Simulation summary

NbReS2Se2 in P3m1 | PBE+D3(BJ) | electronic density of states near the Fermi level (within about 0.2 eV) 0.739 states/eV per atom | spin polarization around the Fermi energy 8.79 % | max. atomic spin moment ms 0.151 Bohr magnetons
CuGeAl2S5 in P3m1 | rev-vdW-DF2 (remark: doubtful) | electronic density of states near the Fermi level (within about 0.2 eV) 0.354 states/eV per atom
Li3Ga in Fm-3m, under uniaxial strain of -1% in the [111] direction | GGA-PBE | electronic density of states near the Fermi level (within about 0.2 eV) 0.399 states/eV per atom | average Fermi velocity 8.089 10⁵ m/s | E_strain 0.295 meV atom⁻¹ | longitudinal stress in uniaxial tension (+) or compression (−) -0.644 GPa
HfTi2Cr2N5 in R3m | GGA-PBEsol | electronic density of states near the Fermi level (within about 0.2 eV) 0.366 states/eV per atom | spin polarization around the Fermi energy -14.56 % | max. atomic spin moment ms 2.205 Bohr magnetons
manganese gallium nitride in Pm-3m, biaxially strained by +1.6% in the (001) plane | GGA-PBE | electronic density of states near the Fermi level (within about 0.2 eV) 0.672 states/eV per atom | spin polarization around the Fermi energy -28.49 % | max. atomic spin moment ms 1.028 Bohr magnetons [lab value: unstrained Mn3GaN (cubic, Pm-3m): ordered moment 2.34 μB (for Mn, 4.2 K)]
Sn2CGe in P3m1 | LAK | electronic density of states near the Fermi level (within about 0.2 eV) 0.083 states/eV per atom
InB3N2As2 in P3m1, same cell size and shape as GaB3N2As2 | r2SCAN+rVV10 | electronic density of states near the Fermi level (within about 0.2 eV) 0.149 states/eV per atom
CaZrNi6B in P4mm, on the lattice of CaZrPt6B | LAK | electronic density of states near the Fermi level (within about 0.2 eV) 0.439 states/eV per atom